Simulation summary

- c-CCCH2CHCCCHCH/Ir(100): rev-vdW-DF2 (remark: this method missed its lab check) formation energy (against CH4(g) and H2(g)) 7.40 eV
- GaN (P63mc) at a doping level of 1.2×10²¹ cm⁻³ (2.78% substitution of Ga by Hf), neutral dopants in a periodic supercell, undoped r2SCAN lattice parameters, without SOC: LAK on r²SCAN geometries (remark: the same calculation in HSE06 missed its lab check) rise of the absorption edge (undoped host with as many electrons in rigid bands) 1.488 eV, optical effective mass (undoped host with as many electrons in rigid bands) 0.460 m_e, unscreened plasma energy (undoped host with as many electrons in rigid bands) 1.91 eV
- bare β-Si3N4(10-10) after 2 N → 3 O substitution at 6.0 nm⁻², recoil ejection of Si from the surface, primary knock-on atom Si, 2.42 Å deeper than the outermost atom, 4 Si–O bonds to the slab, directed along the normal toward vacuum, 1.32 nm² cell, 0 K: PBEsol on r²SCAN geometries (remark: not checked against measurements) frozen-atom removal energy (to take neutral Si far away with every atom frozen) 20.71 eV
- HfB2 (space group P6/mmm, #191), H at a vacancy trap on the Hf sublattice, H adjacent to 1 B: RPBE on rescaled r²SCAN geometries (remark: not checked against measurements) binding energy of interstitial H to the vacancy (positive if they attract, without zero-point energy) 1.23 eV, binding energy of interstitial H to the vacancy (positive if they attract, with zero-point energy from r2SCAN) 1.26 eV
- HfSiO4 (space group I41/amd), Ge on Hf's site, charge +1, spin 1/2, about C1 symmetry, nucleus: O with 1 Si at 1.61 Å and 2 Hf at 2.11 to 2.24 Å, 2.61 Å from the atom with the most spin: HSE06 hybrid DFT principal ¹⁷O hyperfine value (smallest in size) 5.14 MHz, principal ¹⁷O hyperfine value (middle in size) 5.27 MHz, principal ¹⁷O hyperfine value (largest in size) -18.3 MHz, core-polarization part of the isotropic ¹⁷O hyperfine coupling 6.40 MHz
- titanium interstitial in hydrogenated SiCN glass, 39 at.% hydrogen, +2 charge state, Fermi level at the middle of the gap, averaged over supercells using the most stable site in each: DD-PBE0 on r²SCAN geometries (remark: not checked against measurements; the glass is a bond-switching model; the glass settled further in some cells; this method may prefer other sites) solution energy (against a free Ti atom) -2.51 eV
- wurtzite AlN, Si replacing Al paired with Ti replacing Al, ground-state configuration in each charge state: DD-r²SCAN (remark: not checked against measurements) relaxation volume (charge -1, Fermi level at the valence band top) 5.7 Å³, relaxation volume (charge -1, Fermi level at the conduction band bottom) -1.3 Å³, slope of the formation energy with tensile biaxial strain in the (001) plane (charge -1, Fermi level at the valence band top) -287 meV/%, slope of the formation energy with tensile strain under uniaxial stress along [100] (charge -1, Fermi level at the valence band top, minimum over orientations) -117 meV/%, slope of the formation energy with tensile strain under uniaxial stress along [100] (charge -1, Fermi level at the valence band top, maximum over orientations) -84 meV/%
- the gas-phase dissociative ionization e⁻ + WCl5(NEt2) → WCl4(NEt2) + Cl⁺ + 2 e⁻: r²SCAN-D4//ωB97X-D3(BJ) (remark: not checked against measurements) thermochemical threshold energy at 0 K 15.54 eV
- a-Ga-Zn-O (cation ratio Ga:Zn = 1:5), O atom (bonded to 1 Ga and 3 Zn; 2.62 Å from the defect) at interstitial H (charge -1; as a hydroxyl; nearest metals Zn at 2.3 Å, Zn at 2.4 Å, Zn at 2.5 Å, Ga at 2.5 Å and Zn at 2.7 Å): r2SCAN meta-GGA (remark: such values missed their lab check; a learned potential made the glass; metals trap two of the electrons, and in HSE06 such forms are almost never as stable as charge +1; includes a lasting rearrangement of the glass) quadrupole coupling C_Q of ¹⁷O -3.23 MHz, field-gradient asymmetry η 0.32
- α-cristobalite SiO2(101) with 4.9 single silanols per nm², band of the O-H stretch of hydrogen-bonded OH bonded to Si (the lower in wavenumber of 2 such; one mode per cell) at the reacting site after the step Hf-O-H* + AlMe3 → Hf-O-AlMe2* + CH4 (earlier: HfCl4 binds at O-H and loses Cl as HCl, then H2O replaces the grafted group's Cl with OH, releasing HCl (three times)), 1.6 nm² cell: rev-vdW-DF2 (remark: not checked against measurements; the product may have lower forms) infrared intensity (per cell, field normal to the surface) 380 km/mol
- aqueous HF2⁻ attack on the In-O bond joining In(OH)2(H2O) and OSn(OH)3 in a cluster model of an In/Ga/Zn/Sn oxide like IGZO or ITO, extra explicit waters: 3, etchant: 1 M, path: new group binds to the metal first: r²SCAN-D4/SMD//B3LYP-D4 (remark: this method missed its lab check; includes the metal's uptake of water; the metal may hold too few waters; forms with a further bridge, which can be much lower, were left out) Gibbs energy of the product complex relative to the separated reactants (25 °C) -130.5 kJ/mol
- lone Hf adatom at a square-microfaceted A step on Ag(111): transition-state theory on r²SCAN+rVV10 (remark: this method missed its lab check on barriers; the adatom is metastable, as it's lower once it enters or rearranges the surface) rate per path of hopping on the terrace (25 °C) 5.6e+10 s⁻¹